Compound, Symmetry, Case, Functional, Result
CoN, P4_2/mmc, -, DFT (r2SCAN), largest atomic moment 1.57 μB; magnetisation 1.20 T; size of the spin polarisation at Fermi level 84 %; lead of parallel spins over the best other order 5 meV per magnetic atom
CaY3CuAu3GaSi3, P6_3/mmc, -, DFT (r2SCAN), net magnetic moment 0.00 μB/atom
NiTe3, C2/m, -, r2SCAN+rVV10, formation energy -0.08 eV/atom
Tl3InTiGeO10, P2_1/m, -, HSEsol, calculated least direct gap 2.00 eV; calculated band gap with spin-orbit coupling 1.85 eV; density 8.79 g/cm³; energy above competing phases 14 meV/atom
Cd11Zn4AlPTe15, Cm, element: P, "r2SCAN, harmonic", root-mean-square displacement of P along one axis at 298 K by r2SCAN 0.120 Å
Pd2In3Sn, Pn-3m, -, DFT (r2SCAN), formation energy -0.46 eV/atom
NaTa7Sn2C6, P-6m2, -, DFT (r2SCAN), calculated band gap 0.00 eV
Th3Pt4(10-10) surface, R-3, -, DFT (r2SCAN), surface energy 1.28 J/m2
KLaMgTeO6, R3, -, hybrid DFT (HSE06), calculated band gap 4.54 eV
Ba7EuZr2Ti6O24, R3m, -, HSEsol, calculated band gap 1.38 eV
A15 Nb3Pt(211) surface, -, -, DFT (r2SCAN), surface energy 2.54 J/m2
GaAl3O6, R3, -, DFT (r2SCAN), shear modulus 146 GPa; Young's modulus 367 GPa
Ta2WAu, P4/nmm, -, DFT (r2SCAN), formation energy -0.12 eV/atom
ZnBe2S3, Cc, -, DFT (r2SCAN), shear modulus 55 GPa; Young's modulus 138 GPa
Y7Cr8O24, Cm, -, DFT (r2SCAN), largest atomic moment 2.31 μB; magnetisation 0.00 T; lead of parallel spins over the best other order -12 meV per magnetic atom
Ni9Be2Ge2As2, Fmm2, -, DFT (r2SCAN), net magnetic moment 0.00 μB/atom
La2AcWO6Cl3(10-1) surface, P2_1/m, -, r2SCAN+rVV10, ionization energy 6.86 eV
HfTe3O8, Ia-3, carriers: electrons, "HSE06 with spin-orbit coupling where it matters, at 300 K", density-of-states mass of the electrons in HSE06 0.90 mₑ
Sr2Pb6La4V5S22, P-1, orbitals: La Pb S Sr V, r2SCAN+rVV10, share of S p at the bottom of a free layer's empty states 16 %; share of Sr s at the bottom of a free layer's empty states 0.00 %; share of Sr d at the bottom of a free layer's empty states 0.00 %; share of V s at the bottom of a free layer's empty states 1 %; share of V d at the bottom of a free layer's empty states 79 %
Ga2SiO3, P4/n, -, DFT (r2SCAN), net magnetic moment 0.00 μB/atom
MgZnGa2S5, P3m1, (0001) surface, DFT (r2SCAN), surface energy 0.08 J/m2
MgInGaTe4, I-4, -, r2SCAN+rVV10, volume 33.3 Å³/atom
Hg6Si2O7, C2/m, -, DFT (r2SCAN), formation energy -1.35 eV/atom
PbLuO2, R-3m, -, DFT (r2SCAN), formation energy -2.61 eV/atom